- NaLiTaNbO6 in R3, rhombohedral: r2SCAN+rVV10 (remark: doubtful: it includes the strain energy of another functional's geometry) alloy formation enthalpy from the R3 parent compounds NaLiNb2O6 and NaLiTa2O6 0.568 meV per atom